Calculated properties

- Rb4ZnAs2 [R-3m]: HSE06 calculated smallest direct gap 1.354 eV
- Al2BP3 [P3m1], +3% uniaxial strain along [0001], other dimensions held: evGW0@r2SCAN calculated band gap 1.87 eV
- Hg2SeS [P-4m2]: r²SCAN largest normal-mode wavenumber at the simulation cell's Brillouin-zone center 250.3 cm^-1, ΔH_mix relative to HgSe (F-43m) and HgS (F-43m) 4.844 meV atom⁻¹
- Cd4ZnS5 [I-4m2]: PBEsol (remark: without LO-TO splitting) highest phonon wavenumber at q = 0 (without LO–TO splitting) 300 cm^-1
- InZn2 [R-3m]: OFR2 DOS within ~0.2 eV of EF 0.355 states/eV per atom, average electron speed at the Fermi level 11.58 10⁵ m/s
- Rb2Sr2AsSb [P4mm]: PET-MAD-S 1.6 (machine-learned potential) volume 42.5 Å3/atom
- Cs4RbCuO2Te [P4/mmm]: MACE-MPA-0 (machine-learned potential) lowest optical-branch frequency at the BZ center (negative for an imaginary mode) 28.49 cm^-1
- SrB2PtO6 [R-3]: mTASK calculated band gap 3.10 eV
- VZr2Se6 [P-31m]: r2SCAN+D3(BJ) heat of formation -1.28 eV per atom
- InSnSb [P3m1], +1.5% uniaxial strain along [0001]: SevenNet-0 (machine-learned potential) volume 30.6 Å3/atom
- Cr3WCu4Al4 [I4mm]: BEEF-vdW heat of formation -0.13 eV per atom
- MgCd2Zn2S5 [Imm2], -1% biaxial strain in the (001) plane: PBEsol (remark: without LO-TO splitting) highest phonon wavenumber at q = 0 (without LO–TO splitting) 391 cm^-1
- TiMo3S5Se3 [P3m1], on the lattice of TiSn3S5Se3: HSE06 DOS within ~0.4 eV of EF 0.376 states/eV per atom, spin polarization around the Fermi energy 43.26 %, highest spin magnetic moment among all atomic sites 1.935 μ_B
- Na7BiO6 [R3]: r²SCAN calculated smallest direct gap 1.908 eV
- In4Al3P6As [R3m]: r²SCAN calculated band gap 1.49 eV
- Ga2AlP2As [P-3m1], same cell size and shape as In2AlP2As: LDA DOS within ~0.2 eV of EF 0.509 states/eV per atom
- monoclinic Cu2GeS3 [Cc]: optB88-vdW volume 19.2 Å3/atom
- In2Al2N3As [Pmm2]: PBEsol (remark: without LO-TO splitting) highest phonon wavenumber at q = 0 (without LO–TO splitting) 617 cm^-1
- MgGa2PbN4 [I-42m]: LDA effective mass of electrons 0.11 m_0
- NaLiTiF6 [P312]: r²SCAN lattice parameter a 5.098 Å, cell length c 4.549 Å, ρ 3.111 g/cm^3, mean nearest-neighbour (NN) spacing 1.939 Å
- YRh2Sn [I4/mmm]: r²SCAN (remark: without LO-TO splitting) highest phonon wavenumber at q = 0 (without LO–TO splitting) 211 cm^-1
- Ga3Al2BN6 [P3m1]: PET-OMat-S (machine-learned potential) single-crystal elastic constant C44 92.74 GPa, νH 0.400, empirically estimated Vickers hardness 6.129 GPa, vL (polycrystal) 7.170 km/s, speed of sound (shear waves, polycrystal) 2.924 km/s, Debye characteristic temperature from elastic data 451.0 K
- W2MoS6 [Cm], ε_biax = +2.4% in the (001) plane: rVV10 strain energy Es 8.590 meV atom⁻¹, average in-plane stress (σxx + σyy)/2 (tensile > 0) 2.898 GPa
- MgZn7S8 [P3m1]: r²SCAN total (electronic + ionic) dielectric constant 8.2